Calculated properties

harmonic transition-state theory on r2SCAN+rVV10//rev-vdW-DF2 predicts that the reaction Ru(acac)3* → Ru(CH3C(O)CHC(CH2)O)(acac)2* + H* on Ru(0001) precovered with 5.0 CH3 per nm² (1.59 nm² cell, acac: acetylacetonate) (remark: the same calculation in rev-vdW-DF2 missed its lab check on clean surfaces' barriers; any barrier to entering the layer is left out; may be too fast, as any rise to the separated fragments isn't counted) has a log10 of the unblocked reaction probability per gas-surface encounter at 300 °C (no blocking by the layer) of 0.0.
LDA predicts that an antiparallel bilayer of GaSe-type InS in AbbA AccA stacking (bottom-up stacking notation, uppercase anions) (remark: not checked against measurements) has a stacking energy relative to AbbA BaaB of 72.32 meV per unit cell and an interlayer spacing d (between the facing atomic planes) of 3.600 angstrom.
r2SCAN ΔSCF on r2SCAN+rVV10 geometries predicts that a Zr atom (in a molecule with no bond to the surface; bonded to 4 N) of intact adsorbed Zr(NMe2)4 on β-Si3N4(0001) with 6.0 NH2 and 6.0 NH per nm² (coverage 0.67 per nm²) (remark: its lab check passed, but had no case like this; its calibration, in a metal, may not carry over; less sure for a transition metal in a compound) has a Zr 3d5/2 BE (vs. E<sub>vac</sub> of the adsorbate-free surface, one-point calibration to experiment) of 184.62 eV.
r²SCAN gives an O atom (bonded to 3 In and 1 Ga; to 2 In and 1 Ga without the defect; 2.79 Å from the defect) at interstitial H (charge -1; as a hydroxyl; nearest metals Ga at 2.3 Å, Zn at 2.5 Å, In at 2.6 Å, In at 2.8 Å and Zn at 2.8 Å) in amorphous In-Ga-Zn oxide (In:Ga:Zn = 3:1:2) (remark: not checked against measurements; a learned potential made the glass; it may ionize in a larger cell; metals trap two of the electrons, and in HSE06 such forms are almost never as stable as charge +1; without the cell's charged background, about 0.2 eV higher per unit of positive charge; with the core hole its sign may differ) an O 1s XPS binding energy shift (initial-state approximation) referenced to the mean of all O sites in the defect-free film of 0.14 eV and an initial-state ΔBE(O 1s) vs. the same atom without the defect of 0.17 eV.
r2SCAN ΔSCF on r2SCAN+rVV10 geometries predicts that a Sn atom (bonded to 2 Cl, and to Si of the surface) of intact adsorbed SnCl4 on bare CoSi<sub>2</sub>(111) slab whose topmost trilayer is Si–Co–Si (adsorbate coverage of 0.91 per nm²) (remark: not checked against measurements; partly dissociated, with a bond stretched by over 18%; at best metastable, as a reacted form is lower) has a Sn 3d5/2 BE shift from Sn with 4 bonded Cl neighbors in SnCl<sub>4</sub> vapor (WF of the adsorbate-free surface added) of -3.43 eV, an initial-state Sn 3d5/2 binding energy shift (vs. Sn bound to 4 Cl in gaseous SnCl<sub>4</sub>, work function of the adsorbate-free surface added) of -0.61 eV and a final-state (FS) term of the Sn 3d5/2 CLS (ref. Sn bound to 4 Cl in SnCl<sub>4</sub> gas, adsorbate-free surface WF added) of -2.82 eV.
GGA-PBEsol gives the perovskite phase of PbTiO<sub>3</sub> ((110) film at -2% biaxial strain, space group Pm, pseudocubic axes a ≤ b, single domain at 0 K and fixed strain) (remark: the same calculation in r2SCAN+rVV10 missed its lab check; the cell is polar, so this may be a frozen ferroelectric's response) a smallest principal component of the static permittivity tensor of 33.5, a second-largest eigenvalue of the total (electronic + ionic) dielectric tensor of 159 and a largest principal component of the total (electronic + ionic) static dielectric tensor of 290.
DD-PBE0 on HSE06 geometries gives zirconium-site niobium adjacent to zirconium-site lanthanum (NbZr–LaZr) in m-ZrO<sub>2</sub> (charge -1, spin 1/2, about C1 symmetry, nucleus: Zr with 7 O at 2.06 to 2.27 Å, 3.4 Å from the atom with the most spin) (remark: hardly checked against measurements for such a metal; the isotropic part is numerically unsure by about 3 MHz; the isotropic part lacks core polarization) an a<sub>iso</sub>(⁹¹Zr) of -10.9 MHz.
HISS gives O interstitial near the amorphous Al<sub>2</sub>O<sub>3</sub>/amorphous SiO<sub>2</sub> interface (z = 4.7 Å into a-Al<sub>2</sub>O<sub>3</sub> (z = 0 at interface 1), bonding neighbors: q = +1, 2 Al + 1 O, and q = -2, 3 Al) (remark: one site in one model; a metastable level in HSE06; includes a wider rearrangement of the stack; the defect moves or rebonds away from this site; not converged with the cell's size; its depth differs with its charge; the same calculation in HSE06 missed its lab check) a -1/-2 CTL referenced to the VBM of amorphous Al<sub>2</sub>O<sub>3</sub> of 1.97 eV.
r²SCAN predicts that V_As near the HfO<sub>2</sub>/GaAs(001) interface (Ga-terminated GaAs) (distance into GaAs from interface 1 of 7.6 Å, interface 1 being the upper (001) face of GaAs with cation termination, against HfO<sub>2</sub>, neighbours 4 Ga) (remark: one site in one model; the same calculation in HSE06 missed its lab check) has an E(+1/-1) − E<sub>V</sub>, with E<sub>V</sub> of GaAs of 0.38 eV.
r2SCAN+rVV10//rev-vdW-DF2 predicts that the reaction Rh(EtCp)(CO)2* + O* → Rh(EtCp)(CO)* + CO2* on Rh(111) precovered with 7.6 O per nm² (1.57 nm² cell) (remark: the same calculation in rev-vdW-DF2 missed its lab check on clean surfaces' barriers; the layer has a lower arrangement that the search missed; the layer rearranges into a higher form than its reference, and a lower one may exist; the search may have missed a lower arrangement of the layer; the slab's lower magnetic state isn't used; the clean surface's cell may differ in width) has a transition-state destabilization relative to the clean surface, both energies referenced to the gas (positive = less stable) of 1.34 eV.
HSE06 on r2SCAN+rVV10 geometries gives (Ca, Ti)-codoped w-GaN with Ca on 8.33% and Ti on 8.33% of cation sites ((0001) thin film, in-plane biaxial strain +2%, one Ga<sub>40</sub>Ca<sub>4</sub>Ti<sub>4</sub>N<sub>48</sub> quasirandom supercell, homogeneous ferroelectric switching along the path through the planar h-BN-like configuration) (remark: not checked against measurements) a polarisation switching barrier of 371.5 meV per formula unit.
LC-ωPBE-D3(BJ)/SMD//B3LYP-D4 predicts that the aqueous cleavage of the Ga-O bond of Ga(OH)2(H2O)-OSn(OH)3 (a cluster model of an oxide of In, Ga, Zn or Sn, such as IGZO or ITO) by water (3 further explicit waters, in pure water, hydrolysis) (remark: this method missed its lab check; the metal has fewer neighbors than in many solids, so may react far more easily than its film; the metal may hold too few waters; ωB97M-V's barriers on metals are below measured ones; forms with a further bridge, which can be much lower, were left out) has a maximum Gibbs energy rise from the reactants or any minimum to a later transition state at 25 °C of 30.1 kJ mol⁻¹ and a common logarithm of the transition-state theory (TST) rate per bond per second in pure water at 25 °C of 7.5.